KFeCrV₂O₈(OH) (No. 11) was studied in hybrid DFT (HSE06), where its theoretical smallest valence-to-conduction band separation at the same k-point equals 2.37 eV. Within hybrid DFT (HSE06), rhombohedral silver bismuth selenide (No. 166) is found to have a theoretical smallest valence-to-conduction band separation at the same k-point of 1.37 eV. the Cs-Zn-Pb compound Cs₂ZnPb (No. 63) was studied in hybrid DFT (HSE06), where its theoretical smallest valence-to-conduction band separation at the same k-point equals 0.70 eV and its theoretical energy gap including spin-orbit interaction equals 0.66 eV. Na₄CdOF₄ (No. 123) was studied in hybrid DFT (HSE06), where its theoretical smallest valence-to-conduction band separation at the same k-point equals 3.89 eV and its theoretical energy gap including spin-orbit interaction equals 1.81 eV. Within DFT (r2SCAN), yttrium niobium oxide (Y₂NbO₅) (No. 62) is found to have a theoretical smallest valence-to-conduction band separation at the same k-point of 0.71 eV. Within r2SCAN+U+rVV10, NiSbO(PO₄) (No. 2) is found to have a theoretical smallest valence-to-conduction band separation at the same k-point of 3.01 eV. Lu4Cu4O9 (P21/m) was studied in r2SCAN+U, where its theoretical smallest valence-to-conduction band separation at the same k-point equals 0.91 eV. sodium metasilicate (No. 36) was studied in SCAN, where its theoretical smallest valence-to-conduction band separation at the same k-point equals 4.94 eV. Within r2SCAN+rVV10, Ru₃Se₅F₂ (No. 4) is found to have a theoretical smallest valence-to-conduction band separation at the same k-point of 0.25 eV. Within hybrid DFT (HSE06), CaTcSiO₅ (No. 15) is found to have a theoretical smallest valence-to-conduction band separation at the same k-point of 3.07 eV. Within hybrid DFT (HSE06), MnIn₂Te₃Se (No. 25) is found to have a theoretical smallest valence-to-conduction band separation at the same k-point of 1.62 eV. Within DFT (r2SCAN), rubidium nickel selenide (Rb₂NiSe₃) (No. 11) is found to have a theoretical smallest valence-to-conduction band separation at the same k-point of 1.01 eV. RbFeSiO4 (P312) was studied in DFT (r2SCAN), where its theoretical smallest valence-to-conduction band separation at the same k-point equals 3.05 eV. Within hybrid DFT (HSE06), Cu2CrO5 (C2/c) is found to have a theoretical smallest valence-to-conduction band separation at the same k-point of 2.61 eV and a calculated density of 4.62 g/cm3. Au2O3Se3S (P1) was studied in HSE06+D3, where its theoretical smallest valence-to-conduction band separation at the same k-point equals 0.85 eV and its calculated density equals 6.94 g/cm3. Within hybrid DFT (HSE06), Cs2KLi2I5 (C2/m) is found to have a theoretical smallest valence-to-conduction band separation at the same k-point of 4.81 eV. PbBi2MgO8 (Imm2) was studied in hybrid DFT (HSE06), where its theoretical smallest valence-to-conduction band separation at the same k-point equals 0.54 eV. Cs6LiTl5Sn7 (P1) was studied in hybrid DFT (HSE06), where its theoretical smallest valence-to-conduction band separation at the same k-point equals 1.19 eV and its theoretical energy gap including spin-orbit interaction equals 1.13 eV. Within DFT (r2SCAN), strontium hafnium zirconium oxide (Sr₄HfZrO₈) (No. 65) is found to have a theoretical smallest valence-to-conduction band separation at the same k-point of 4.00 eV. NiNb2N4 (P1) was studied in DFT (r2SCAN), where its theoretical smallest valence-to-conduction band separation at the same k-point equals 0.64 eV. Within hybrid DFT (HSE06), 2H-barium manganite (No. 194) is found to have a theoretical smallest valence-to-conduction band separation at the same k-point of 3.92 eV and a theoretical energy gap including spin-orbit interaction of 3.91 eV. Within hybrid DFT (HSE06), platinum difluoride (No. 14) is found to have a theoretical smallest valence-to-conduction band separation at the same k-point of 1.95 eV. NdNi2SbO6 (P-1) was studied in r2SCAN+U+rVV10 (remark: 4f levels left out), where its theoretical smallest valence-to-conduction band separation at the same k-point equals 2.35 eV. FeCrTe5 (P21/c) was studied in r2SCAN+rVV10, where its theoretical smallest valence-to-conduction band separation at the same k-point equals 0.24 eV. Cu₂SiO₅ (No. 2) was studied in DFT (r2SCAN), where its theoretical smallest valence-to-conduction band separation at the same k-point equals 0.99 eV. Sr₄Nd₄N₂H₇F₇ (No. 216) was studied in hybrid DFT (HSE06) (remark: 4f levels left out), where its theoretical smallest valence-to-conduction band separation at the same k-point equals 2.69 eV and its theoretical energy gap including spin-orbit interaction equals 2.52 eV. Hg₂CdSeS₂ (No. 36) was studied in hybrid DFT (HSE06), where its theoretical smallest valence-to-conduction band separation at the same k-point equals 0.83 eV. Within r2SCAN+rVV10, BaAgCuSiSe₄ (No. 82) is found to have a theoretical smallest valence-to-conduction band separation at the same k-point of 1.40 eV. SnGeSi2 (P63mc) was studied in DFT (r2SCAN), where its theoretical smallest valence-to-conduction band separation at the same k-point equals 0.20 eV. Within hybrid DFT (HSE06), potassium thallium silver sulfide (K₄TlAgS₄) (No. 23) is found to have a theoretical smallest valence-to-conduction band separation at the same k-point of 2.36 eV and a theoretical energy gap including spin-orbit interaction of 2.36 eV. Within hybrid DFT (HSE06), CdZnTe2 (P-4m2) is found to have a theoretical smallest valence-to-conduction band separation at the same k-point of 1.82 eV and a theoretical energy gap including spin-orbit interaction of 1.52 eV. indium molybdenum oxide (In₃MoO₆) (No. 206) was studied in r2SCAN+U, where its theoretical smallest valence-to-conduction band separation at the same k-point equals 1.34 eV.